| Compound | Space group | Method | Solar absorptance of an opaque sample [%] | Luminous transmittance of a 10 nm thick film [%] | Energy width ΔE of the hyperbolic window [eV] | Average interband contribution to Im(ε) in the 800–2500 nm range |
|---|---|---|---|---|---|---|
| rhombohedral HfTiAs2 | R3m, No. 160 | DFT-r2SCAN | 47 | 27 | 0.00 | 38 |